Simulation summary

Within r²SCAN, Mn on B's site at the B core of the 30° Shockley partial in BP (F-43m) (Burgers vector 1/6⟨112⟩, line along ⟨110⟩, glide plane (111), core structure: glide set, with its core atoms paired along the line, one defect per 12.8 Å of line) is found to have a distance between manganese and its closest atom in the bulk, charge -1 of 2.21 Å, a Löwdin atomic charge on Mn in the bulk (q = -1) of 0.88 e and a local magnetic moment of Mn in the bulk host, charge state -1 (Hirshfeld partitioning) of 3.72 Bohr magnetons.